[LAK + Landauer transport] the Σ25 (430)[001] symmetric tilt grain boundary in CsCl-type RhAl (remark: the same calculation in r2SCAN missed its lab check on pure metals' clean boundaries): specific resistance = 2.11 fΩ m², mean electron reflection probability = 46.1 %, Landauer conductance per area = 0.2186 ×10¹⁵ S/m²
[r2SCAN] molybdenum disilicide (I4/mmm), unsupported 0.59-nm-thick nanosheet with (101) faces, made, 6 atomic planes, both surfaces ending in Si 0.99 Å above the adjacent Mo plane as cut, ordered Cl overlayer adsorbed on the upper surface at a coverage of 7.4 atoms nm⁻²: density of states at the Fermi level (per atom of the conductor) = 0.293 states/(eV atom)
[r2SCAN+rVV10] bulk AlF3 (R-3c), etch reaction AlF3(s) + en(g) → AlF3(en)(g) (en = ethylenediamine): overall reaction energy per atom removed = 1.24 eV
[PBEsol on HSE06 geometries] alpha-alumina (R-3c), H–N complex (Hᵢ–N(O)), -1 charge state, S = 1/2, symmetry close to C1 (remark: this charge is never the stable one): net spin on all the Al atoms = 0.03 electrons, net spin on all the H atoms = 0.61 electrons, net spin on all the N atoms = 0.00 electrons, net spin on all the O atoms = 0.36 electrons
[rev-vdW-DF2] SiHF₂* dissociation to SiF₂* + H* at the (321) surface of molybdenum: Si-H distance in the transition state (breaking bond) = 2.08 Å, magnitude of the transition state's imaginary frequency (rigid slab) = 617 cm-1, net Bader charge on the adsorbate in the transition state = -0.81 e, zero-point correction to the forward barrier = -0.07 eV
[r2SCAN] low-density a-InGaZnO₄ model with ρ = 4.75 g·cm⁻³, Ga atom (bonded to 4 O; to 5 O without the defect; 2.20 Å from the defect) at an O vacancy (charge 0; the missing O was bonded to 1 In, 1 Ga and 2 Zn; nearest metals Zn at 2.1 Å, Ga at 2.2 Å, In at 2.3 Å, Zn at 2.4 Å and Zn at 3.0 Å) (remark: such values missed their lab check; a learned potential made the glass): quadrupole coupling C_Q of ⁷¹Ga = 27.1 MHz, field-gradient asymmetry η = 0.56
[r2SCAN-D4//ωB97X-D3(BJ)] gaseous AlH(CF3), name: hydrido(trifluoromethyl)aluminium (remark: not checked against measurements): vertical ionization energy = 8.61 eV, adiabatic ionization energy (the cation is rearranged) = 6.32 eV, vertical electron affinity = 1.21 eV, adiabatic electron affinity = 1.68 eV, anion vertical detachment energy = 2.02 eV
[PBEsol] rhodium (Fm-3m), Rh-site Ti impurity at the edge dislocation (b = 1/2⟨110⟩), 1/2⟨110⟩(111) slip system, dislocation line along ⟨112⟩, one defect every 9.3 Å along the dislocation: distance from Ti to its nearest atom (at the core) = 2.59 Å, Löwdin charge of Ti (at the core) = 0.42 e, distance of its best site from the core's centre = 3.7 Å, excess Voronoi volume of its best site in the clean core = 4.6 %